Calculated properties

Crystal, Symmetry, Case, Theory, Remark, Result
amorphous InGaZnO4 with 6.9 OH per nm², -, "C atom (bonded to 3 H and In; C-In 2.20 Å) of intact adsorbed (3-dimethylaminopropyl)dimethylindium, coverage 0.86 per nm²", PBEsol ΔSCF on r²SCAN+rVV10 geometries, "its lab check passed, but had no case like this; one small patch, and a learned potential made the glass; the surface is metastable, as it has a lower form; partly dissociated, with a bond stretched by over 18%; a bond of the surface opens", "core-level C 1s binding energy (from the vacuum level of the adsorbate-free surface, calibrated to one measured line) 288.38 eV"
a-Si3N4 surface model with 4.3 NH2 sites and 4.3 NH sites per nm², -, "etch step (*N)3SiF + HCl(g) → (*N)2SiClF + *NH (HCl breaking the Si-N back bond), Si site, starting coordination 1 F (1.60 Å) + 3 N (1.73, 1.76, 1.78 Å), rupture of the 1.73 Å bond, lateral cell area 1.16 nm²", RPBE//r²SCAN+rVV10, "not checked against measurements; one patch of a glass that a learned potential made; one site of one small amorphous model; the surface is metastable, as it has a lower form", "reaction energy (from the separated reactants to the product, at the best site found) -0.83 eV"
reaction Cu(hfac)(vtms)(g) + 2 Al(CH3)3(g) → CuAl(s) + Al(hfac)(CH3)2(g) + vtms(g) + 1/2 CH3CCH(g) + 5/2 CH4(g), -, "hfac: hexafluoroacetylacetonate, vtms: vinyltrimethylsilane, SiC5H12", ωB97M(2) with measured sublimation enthalpies and rev-vdW-DF2's formation energy of the solid, the same calculation in ωB97M-V missed its lab check, reaction enthalpy at 298 K -2.23 eV
a-GaZnO (Ga:Zn = 5:1), -, nearest metal to an H on metal at an O vacancy holding one H (charge -1; with two electrons trapped on metals), LAK ΔSCF on r²SCAN geometries, "not checked against measurements; a learned potential made the glass; without the cell's charged background, about 0.2 eV higher per unit of positive charge; some sites include a lasting rearrangement of the glass", "core-level Ga 2p binding-energy shift (relative to its element's mean in the defect-free film, mean over 21 sites where that is Ga) -0.32 eV; core-level Ga 2p binding-energy shift (relative to its element's mean in the defect-free film, lowest of 21 sites where that is Ga) -0.77 eV; core-level Ga 2p binding-energy shift (relative to its element's mean in the defect-free film, highest of 21 sites where that is Ga) 0.42 eV; core-level Ga 2p binding-energy shift (relative to its element's mean in the defect-free film, mean over the 12 sites where it's bonded to 3 O and 1 H) -0.33 eV; core-level Ga 2p binding-energy shift (relative to its element's mean in the defect-free film, mean over the 9 sites where it's bonded to 4 O and 1 H) -0.30 eV"
rhombohedral BTO, -, titanium-site tungsten (W_Ti), DD-RSH-CAM, -, emission width at 300 K (hole capture at charge +1) 0.79 eV
hydrolytic Si–N scission mediated by aqueous NH3 in a Si(NH2)(OH)2-N(SiH3)2 cluster representing silicon nitride, -, "associative attack at 1 molar etchant, with 3 more water molecules included explicitly", LC-ωPBE-D3(BJ)/SMD//B3LYP-D4, this method missed its lab check, Gibbs energy of the product complex relative to the separated reactants (25 °C) -28.0 kJ/mol
cubic BN (F-43m) with Ge on 3.12% of the B sites (2.7×10²¹ cm⁻³), -, "periodic array of neutral dopants, at the undoped r2SCAN lattice, no spin-orbit coupling", HSE06 on r²SCAN geometries, not checked against measurements, Fermi level above the conduction band edge (undoped host with as many electrons in rigid bands) 0.762 eV; density of states at the Fermi level (undoped host with as many electrons in rigid bands) 5.7e+21 per eV per cm³
amorphous phase of In-Ga-Zn-O with 5:1:6 cation stoichiometry, -, "Zn atom (bonded to 4 O at 1.92 to 2.03 Å), defect-free, melt-quenched sample 5", LAK on r²SCAN geometries, such values missed their lab check; a learned potential made the glass, quadrupole coupling C_Q of ⁶⁷Zn 18.4 MHz
a-InZnO (In:Zn = 1:3), -, "O atom (neighbours Zn at 1.88 Å (which has 3 O), Zn at 1.95 Å (4 O), In at 2.10 Å (5 O)), pristine structure from quench run 6, 1 eV line broadening, absolute energy scale set by the measured peak of ZnO", r²SCAN with half a core hole, not checked against measurements; a learned potential made the glass, peak cross-section of the O K-edge absorption (1st of 3 peaks) 0.89 Mb; peak cross-section of the O K-edge absorption (2nd of 3 peaks) 1.08 Mb; peak cross-section of the O K-edge absorption (3rd of 3 peaks) 0.58 Mb
CH3 adsorbed on Ru(10-15) with an O precoverage of 8.9 nm⁻², -, slab cell with a surface area of 1.35 nm², rev-vdW-DF2, "this method missed its lab check on clean surfaces; the layer rearranges into a higher form than its reference, and a lower one may exist; the search may have missed a lower arrangement of the layer", adsorption energy (negative if bound) -2.03 eV; change in adsorption energy from the clean surface (positive if weaker) 0.60 eV
the reaction CH3CH2OH* → CH3CH2O* + H* on Mo(110) precovered with 1.7 PhEt per nm², -, "1.75 nm² cell, PhEt: ethylbenzene", rev-vdW-DF2, this method missed its lab check on clean surfaces' barriers; the search may have missed a lower arrangement of the layer; any barrier to entering the layer is left out, energy of the transition state relative to the gas-phase reactant -0.58 eV
an O vacancy in amorphous In-Ga-Zn oxide (In:Ga:Zn = 2:3:1), -, mean over sites, HSE06 + transition-state theory with r²SCAN prefactors, a learned potential made the glass; not checked against measurements, "log10 of the lowest-barrier hop's rate per second (charge +2, the vacancy moves, at 100 °C) 3.8"
"Al,Nb-codoped polar orthorhombic HfO2 (Pca2₁) with 6.25% Al and 6.25% Nb on the cation sites", -, "film orientation (001), biaxial strain -2%, one Hf28Al2Nb2O64 SQS, switching path: uniform, via Pbcm, oxygen through the cation planes", DFT-r2SCAN, not checked against measurements, "switching barrier 149.6 meV per formula unit; energy of the reversed state relative to the start, with the dopants left in place 1.9 meV per formula unit; spontaneous polarization (half the charge switched along c) 72.1 μC/cm²"
nitrided SiO2 on the (0001) and (000-1) faces of 4H-SiC, -, Si atom (bonded to 3 O at 1.60 to 1.62 Å and 1 N at 1.86 Å; 2.4 Å from the defect's centre; 2.6 Å into the amorphous SiO2 from the interface at the Si face (0001) of 4H-SiC) at interstitial H (charge +1; 1.4 Å into the amorphous SiO2 from the interface at the Si face (0001) of 4H-SiC) in a stack, PBEsol ΔSCF on HSE06 geometries, atoms' shifts narrowly missed their lab check; one small model of the interface; the frozen core made Si's shifts 12% too large in test molecules; includes this model's interface dipole, core-level Si 2p binding-energy shift (relative to the mean line inside the 4H-SiC without the defect) 3.09 eV; initial-state part of the Si 2p shift (relative to the mean line inside the 4H-SiC without the defect) 2.07 eV; final-state (screening) part of the Si 2p shift (relative to the mean line inside the 4H-SiC without the defect) 1.02 eV
"TS1 for H3O⁺ acid hydrolysis of the Si-O bond in Si(OSiH3)(OH)2-OSiH3, a SiO2 cluster model, in water", -, "1 further explicit water, etchant at 1 mol/L, associative path; at this point: Si-O forms and H transfer", B3LYP-D4/C-PCM, -, Si-O distance (bond to the leaving group) 1.764 Å; magnitude of the imaginary frequency 380 cm-1; Si-O distance (forming bond) 2.146 Å; angle between the forming bond and the bond to the leaving group 178 degrees
AlN(10-10) clean surface, -, "reaction ZnEt2 → ZnEt* + Et* (dissociative adsorption), in-plane supercell area 0.93 nm²", r²SCAN+rVV10, -, length of the new Zn-N bond in the product 1.87 Å; length of the new C-Al bond in the product 2.01 Å
RhSi, Pnma, "Rh migration by the vacancy mechanism, self-diffusion, axes b < a < c", PBEsol on r²SCAN geometries, not checked against measurements; activation energies built on it missed their lab check, migration barrier (within the (001) plane) 2.85 eV; upper bound on the migration barrier (in all three dimensions) 3.37 eV
diamond cubic silicon, -, "interstitial beryllium atom (Be_i), charge +1, spin 1/2, about D3d symmetry, nucleus: Si with 4 Si at 2.35 to 2.36 Å, 3.56 Å from the atom with the most spin, mean of 6 alike", DFT-HSE06, -, net spin on the atom (in its Voronoi cell) 0.022 electrons; net s spin on the atom (in its PAW sphere) 0.003 electrons; net p spin on the atom (in its PAW sphere) 0.004 electrons; net d spin on the atom (in its PAW sphere) 0.002 electrons
shorted capacitor of polar (Pca21) Hf0.5Zr0.5O2 (001) on Ti-ended TiN(111) and under Au(111), -, "8 cation planes thick, ordered alloy, rock-salt TiN and fcc Au strained to fit the film, abrupt single-domain model, polarization counted from cubic fluorite, polarized toward the top interface", r²SCAN+rVV10, not checked against measurements; an electrode reconstructed, out-of-plane electric field in the film (negative if it opposes the polarization) 12.6 MV/cm
OH-terminated α-cristobalite SiO2(101) with 4.9 single Si-OH groups per nm², -, "band of the umbrella of CH3 bonded to N (4 modes per cell) at the reacting site after the step Hf-O-H* + SiH(NMe2)3 → Hf-O-SiH(NMe2)2* + HNMe2 (earlier: HfCl4 binds at O-H and loses Cl as HCl, then H2O replaces the grafted group's Cl with OH, releasing HCl (three times)), 1.6 nm² per periodic cell", r²SCAN+rVV10, not checked against measurements; the product may have lower forms, "infrared intensity (per cell, field normal to the surface) 0.9 km/mol"
OH-terminated amorphous HfO2 (6.7 OH nm⁻²), -, "N atom (bonded to 2 C and Ta; one of 4 alike) of intact adsorbed Ta(NMe2)5, surface concentration Γ = 0.84 nm⁻²", HSE06 ΔSCF on r²SCAN+rVV10 geometries, "its lab check passed, but had no case like this; one small patch, and a learned potential made the glass; a bond of the surface opens", "core-level N 1s binding energy (from the vacuum level of the adsorbate-free surface, calibrated to one measured line) 402.45 eV"
N vacancy with added H near the interface of Si3N4 on the polar faces of GaN, -, "at a depth of 1.4 Å in GaN, measured from interface 1 between its Ga face (0001) and Si3N4", DFT-r2SCAN, one site in one model; the defect moves or rebonds away from this site; the passivant doesn't stay bonded at the defect; its depth differs with its charge; not checked against measurements, binding energy (positive if bound) relative to a free H atom (charge -1 before and after) 2.21 eV; binding energy (positive if bound) relative to a free H atom (Fermi level at the CBM of GaN) 2.54 eV
Al8SbAs7, F-43m, "interstitial B, an ordered alloy", DD-RSH-CAM, this charge state isn't settled, "distance from the B atom to its nearest neighbour, Al (charge +3) 2.15 Å; distance from the B atom to its nearest neighbour, Al (charge +1) 2.07 Å; distance from the B atom to its nearest neighbour, Al (charge -1) 2.08 Å"
a-InGaO (In:Ga = 1:5), -, "O atom (bonded to 1 In and 2 Ga; 3.36 Å from the defect) at interstitial H (charge -1; as a hydroxyl; nearest metals Ga at 2.5 Å, Ga at 2.5 Å, Ga at 2.6 Å, Ga at 2.6 Å and Ga at 2.9 Å)", HSE06 on r²SCAN geometries, "such values missed their lab check; a learned potential made the glass; metals trap two of the electrons, and in HSE06 such forms are almost never as stable as charge +1; includes a lasting rearrangement of the glass", quadrupole coupling C_Q of ¹⁷O 5.03 MHz
cleavage of the Si–Si bond in the Si cluster model Si(SiH3)(OH)2-SiH3 by aqueous HF2⁻, -, "associative attack at 1 molar etchant, with 4 more water molecules included explicitly", PBE0-D3(BJ)/SMD//B3LYP-D4, this method missed its lab check, "Gibbs energy barrier at 25 °C (largest rise from the reactants or any minimum reached first) 48.3 kJ/mol; log10 of the Eyring rate per bond in s⁻¹ (25 °C, 1 mol/L of etchant) 4.3"
"SiHI2 adsorbed on (112)-oriented, Si-terminated tetragonal MoSi2 after prior adsorption of 8.1 Cl atoms/nm²", -, slab cell with a surface area of 1.24 nm², RPBE//rev-vdW-DF2, "the same calculation in rev-vdW-DF2 missed its lab check on clean surfaces; the surface itself rearranges; the layer rearranges into a higher form than its reference, and a lower one may exist; an adsorbed state may be short-lived; the layer has a lower arrangement that the search missed; may include a further rebuilding of the surface", change in adsorption energy from the clean surface (positive if weaker) 2.30 eV
clean TiN(100) surface, -, "C atom (in C4H10Ga; bonded to 2 H, C and Ga; one of 2 alike) of the adsorbed product of the step GaEt3 → GaEt2* + Et*, surface concentration Γ = 0.86 nm⁻²", r²SCAN on r²SCAN+rVV10 geometries, the product may have lower forms, "Bader charge of C (ground state) -0.32 e; Bader charge of C (with the core hole, counting its charge) -1.14 e; adsorbate's gain of Bader electrons with the core hole (which overstates the charge transfer) 0.64; range of the initial-state C 1s shifts over the like atoms (highest less lowest) 0.13 eV"
InAl7N8, Cm, "Mn on In's site, an ordered alloy", DFT-HSE06, this method missed its lab check on levels, emission width at 300 K (electron capture at charge 0) 0.64 eV
a-GaZnO (Ga:Zn = 1:1), -, "O atom (neighbours Ga at 1.81 Å (which has 4 O), Zn at 1.92 Å (4 O), Ga at 1.95 Å (5 O)), pristine structure from quench run 4, 1 eV line broadening, absolute energy scale set by the measured peak of ZnO", r²SCAN with a full core hole, such values missed their lab check; a learned potential made the glass, onset of the O K-edge absorption (where the cross-section reaches 0.25 Mb) 532.59 eV; centroid of the O K-edge absorption (over 528 to 548 eV) 539.03 eV; peak energy of the O K-edge absorption (1st of 5 peaks) 535.1 eV; peak energy of the O K-edge absorption (2nd of 5 peaks) 536.8 eV; peak energy of the O K-edge absorption (3rd of 5 peaks) 539.2 eV; peak energy of the O K-edge absorption (4th of 5 peaks) 544.8 eV
titanium diboride, "P6/mmm, hexagonal", "Sn impurity, chemical potentials bounded by the elemental phases or spontaneous vacancy formation, competing compounds not considered", optB86b-vdW on r²SCAN geometries, the same calculation in r2SCAN missed its lab check; may not be converged with the cell's size; this route is in doubt, "equilibrium activation energy of diffusion by Ti vacancies, from its most stable site (Ti-rich) 10.97 eV; equilibrium activation energy of diffusion by Ti vacancies, from its most stable site (B-rich) 7.07 eV"
ordered In0.5Al0.5P, "P-4m2, tetragonal", indium-site yttrium (Y_In), DFT-HSE06, -, "distance from the Y atom to its nearest neighbour, P (charge 0) 2.66 Å; displacement of the Y atom from the lattice site (charge 0) 0.02 Å"
amorphous In-Ga-Zn oxide (In:Ga:Zn = 2:1:3), -, "O atom (neighbours Zn at 1.90 Å (which has 4 O), Ga at 1.92 Å (4 O), Zn at 1.96 Å (4 O), In at 2.27 Å (6 O); 2.8 Å from the defect) at an O vacancy (charge +2; the missing O was bonded to 2 In and 1 Zn; nearest metals Zn at 2.4 Å, Zn at 2.6 Å, In at 2.7 Å, In at 3.0 Å and In at 3.1 Å)", r²SCAN ΔSCF, "not checked against measurements; a learned potential made the glass; without the cell's charged background, about 0.2 eV higher per unit of positive charge", core-level O 1s binding-energy shift (relative to its element's mean in the defect-free film) 0.74 eV